Simulation summary

harmonic transition-state theory on RPBE//rev-vdW-DF2 predicts that *CH$_3$O → *HCHO + *H over W(110) has a lg(k$_{fwd}$/s⁻¹) at 200 °C of 4.5, a lg(k$_{fwd}$/s⁻¹) at 300 °C of 5.9, a lg(k$_{fwd}$/s⁻¹) at 400 °C of 6.9 and a log10 of the reverse reaction rate per site in s⁻¹ at unit coverages and 300 °C of 2.4.

PBE0-D3(BJ)//ωB97X-D3(BJ) predicts that the gas-phase ion-pair formation e⁻ + 1-C4F8 → C2F5⁺ + C2F3⁻ + e⁻ (parent molecule: octafluoro-1-butene) (remark: not checked against measurements) has a thermochemical threshold at 0 K of 11.53 eV.

PBE0-D3(BJ)//ωB97X-D3(BJ) gives gaseous SnCl3(NEt2) (name: trichloro(diethylamido)tin) (remark: not checked against measurements; the ion is at best metastable) an adiabatic IE of 7.96 eV.

r2SCAN+rVV10 predicts that a surface N atom (bonded to 3 Al, and to Al of the adsorbate; 1.7 Å below the adsorbate-free surface's top heavy atom) beside the adsorbed product of the step N-H* + AlMe2(OiPr) → N-AlMe(OiPr)* + CH4 on AlN(10-10) with 1 ML of NH$_2$ on Al and 1 ML of H on N (1 ML = one per top-layer atom of that element) (surface coverage 1.08 nm⁻²) (remark: the product may have lower forms) has a length of the shortest nitrogen–aluminum bond of 1.88 Å, a max. N-Al bond distance of 1.90 Å and a bond length between surface N and adsorbate Al of 1.92 Å.

HSE06 gives a N dopant on an O site in MgAl$_2$O$_4$ spinel (each chemical potential set to the energy per atom of the pure element) (remark: not checked against measurements) an E$_f$(q = 0, E$_F$ = E$_{VBM}$) of 6.25 eV and an E$_f$(q = -1, E$_F$ = E$_{VBM}$) of 8.96 eV.

rev-vdW-DF2//r2SCAN+rVV10 predicts that the etch step (*Ge)2(*GeH)Si(OH) + H2O(g) → (*Ge)(*GeH)Si(OH)2 + *GeH (H2O breaking the Si-Ge back bond) on H/Si$_{0.5}$Ge$_{0.5}$(100)-(2×1) at a coverage of one H on each dimer atom (reacting Si: initial d(Si-O) = 1.66 Å, d(Si-Ge) = 2.39, 2.39, 2.46 Å, 2.39 Å bond broken, 1.22 nm² supercell) (remark: r2SCAN+rVV10 missed its lab check on barriers; one random arrangement of the alloy) has a barrier height ΔE‡ above the adsorbed pre-reaction complex of 1.37 eV, a transition-state energy minus the sum of the isolated reactant energies of 0.88 eV and a reverse barrier of 1.17 eV.

r2SCAN+rVV10 predicts that a regular Al-O bond near the interface of Al2O3 on Al0.25Ga0.75N(0001) (1.6 Å into the amorphous Al2O3 from interface 1, the Ga face, (0001), of Al0.25Ga0.75N against Al2O3, total charge 0, reaction: Al-O + H2 → Al-H + H-O) (remark: one path at one site in one model; the end is hardly a minimum; not checked against measurements) has a reverse barrier of 0.01 eV and a reaction energy ΔE$_r$ (E$_{FS}$ − E$_{IS}$) of 0.38 eV.

ωB97X-D3(BJ) gives an intermediate of the gas-phase ligand exchange TiI4 + AlH(CH3)2 → TiHI3 + Al(CH3)2I (singlet, with both the old and the new bonds) a d(Al–I) for the bond formed by the reaction of 2.63 Å and a Mayer bond index of the Al-I bond that the reaction creates of 0.54.

rev-vdW-DF2//r2SCAN+rVV10 predicts that the reaction [C4H9O3P]H* + Hf(NEtMe)4 → [C4H9O3P]Hf(NEtMe)3* + HNEtMe (Hf(NEtMe)4 = tetrakis(ethylmethylamido)hafnium) at a full inhibitor layer of butylphosphonic acid (bound by BuPO3H2 → PC4H10O3* + ½ H2; 5.4 per nm²), less one molecule per cell, on bare Cu(111) (1.48 nm² cell) (remark: not checked against measurements; a chelated product may be lower; a product has no bond to the surface, and might desorb; the reference layer relaxed to a lower form; the separated products may be too high) has an overall reaction energy, separated reactants to separated products of 0.75 eV.

rev-vdW-DF2 predicts that GaEt3 adsorbed on bare Mo(110) (coverage 0.89 per nm², reacted: split into GaC4H10 (on Mo) and C2H5 (on Mo), 1 Ga-C bond opened) (remark: the same calculation in r2SCAN+rVV10 missed its lab check; other products may be lower) has an adsorption energy with surface reaction, referenced to the gas-phase molecule (exothermic negative) of -2.92 eV.

DD-PBE0 on HSE06 geometries predicts that a pair made of a Mg dopant on a Zn site and an O self-interstitial in Ga1 In1 O4 Zn1 (#10) (Ga and Zn ordered in rows, charge +1, spin 1/2, about Cs symmetry, nucleus: Ga with 5 O at 1.87 to 2.14 Å, 4.49 Å from the atom with the most spin, mean of 2 alike) (remark: the isotropic part lacks core polarization) has a gallium-69 contact hyperfine constant of -5.44 MHz and a b(⁶⁹Ga) (axial hf term, A∥ = a + 2b) of 0.39 MHz.

ωB97M-V/SMD//B3LYP-D4 predicts that the first transition state of In-P bond breaking in the aqueous etching of InP by HF (modeled with the In(OH)$_2$(H$_2$O)-PH$_2$ cluster) (no further explicit waters, etchant at 1 mol/L, a path on which the metal first binds the new group; at this point: 2 H transfers) has a Wiberg bond order (WBO) of the indium–phosphorus bond to the leaving group of 0.73, an intrinsic atomic orbital partial charge on the central indium atom of 1.49 e and an intrinsic atomic orbital (IAO) charge of the departing phosphorus of 0.04 e.